First-principles data

- GaAl4P3As2 (Cm), V_As⁰ (next to 1 Al and 3 Ga), 30 atoms per supercell: vdW-DF-C09 (remark: doubtful: the moment doesn't fit the electron count, so bands are partly filled on this k-mesh) net spin magnetic moment per cell 0.521 Bohr magnetons, largest single-site spin moment (m_max) 0.098 Bohr magnetons
- AlCu2InO4 (P-3m1), (11-20) surface plane, 7.8 Å slab: HSEsol computed bandgap 1.48 eV
- Ge4STe3 (Pm), V_Ge⁰ (site 3 of 4), 32-atom supercell, referenced to the pure elements: r2SCAN defect formation energy 0.42 eV
- PdAs2 (palladium diarsenide) (I4/mmm), sheet, layer count 2: LDA (VWN) (remark: doubtful) density of states within about 0.2 eV of the Fermi energy 0.403 states/eV per atom
- Mo (molybdenum), (111) surface plane, 9.9 Å slab: r2SCAN WF 4.04 eV [observed: work function = 4.3 eV (single crystal, (111) face, thermionic emission)]
- LiCdPtSn (F-43m), (110) surface, 4.6 Å film: r2SCAN WF 4.14 eV
- Ga6As3PSb2 (P1): PBE (remark: doubtful: it includes the strain energy of another functional's geometry) energy relative to the composition-weighted average of Ga3As2Sb and Ga3P2Sb in their Imm2 forms 1.554 meV/atom
- HfVO4 (Cmmm): PBE volume per atom 11.4 Å^3/atom
- MnFePd6 (Fm-3m), V_Pd⁰, 32-atom supercell, referenced to the pure elements: PET-OMat-S (machine-learned potential) defect formation energy 1.56 eV
- Sc2AlCu (P4/mmm): r2SCAN volume per atom 18.4 Å^3/atom
- CsKSnCl6 (F-43m), (110) surface plane, 14.9 Å slab: LDA (remark: doubtful: it includes the strain energy of another functional's geometry) surface energy 0.11 J m-2
- TaSnSe4 (P2/m), Sn_i⁰, 24 atoms per supercell: LDA density of states within about 0.4 eV of the Fermi energy 0.338 states/eV per atom
- PdNiGeSi (Pmm2), (110) surface, 4.7 Å film: PBE WF 4.66 eV
- InGaMgO4 (R3m): optB88-vdW computed maximum bandgap in the neighbourhood of the Fermi energy 1.880 eV, computed energy gap between occupied and unoccupied states 1.880 eV
- TaW3Se8 (Pmm2), Ta_W⁰ (site 1 of 3), 24-atom supercell, referenced to the pure elements: SevenNet-0 (machine-learned potential) (remark: doubtful: it includes the strain energy of another functional's geometry) defect formation energy -0.36 eV
- SnGe2Si (Cm): PBE average bond length from Ge to its 4 closest atoms 2.537 Å, average bond length from Sn to its 4 closest atoms 2.649 Å
- trirutile cobalt antimonate, (100) surface plane, 4.7 Å slab: PBEsol WF 6.25 eV
- LiCaGaAs2 (P3m1), (11-20) surface, 8.3 Å film: PBEsol average nearest-neighbour interatomic distance 2.538 Å, distance between the top and bottom atomic planes of the slab 6.738 Å, shortest interatomic distance d_min 2.358 Å
- TaNbAl6 (C2/m), (010) surface plane, 7.7 Å slab: PBE WF 4.06 eV
- TiW2 (P-3m1), (0001) surface plane, 16.5 Å slab: LDA density of states within about 0.2 eV of the Fermi energy 1.007 states/eV per atom
- MgSiO3 (magnesium metasilicate), (001) film, ~7 Å thick, outermost O replaced by Se: vdW-DF-C09 computed bandgap 0.96 eV
- NiPO3 (C2/m), Ni_P⁰, 30 atoms per supercell: LDA (remark: not the ground state; doubtful: the moment doesn't fit the electron count, so bands are partly filled on this k-mesh) net spin magnetic moment per cell 10.13 Bohr magnetons, largest single-site spin moment (m_max) 1.306 Bohr magnetons
- TiSnO4 (Pmn21), (100) surface plane, 9.2 Å slab: PBEsol+U computed direct band gap 1.362 eV
- WRe (Cmmm), Mn_W, dopant: Mn, 6.25%: PBEsol density of states within about 0.4 eV of the Fermi energy 0.813 states/eV per atom, electron spin polarization in an energy window around EF 2.70 %, net spin magnetic moment per cell 2.611 Bohr magnetons, largest single-site spin moment (m_max) 2.583 Bohr magnetons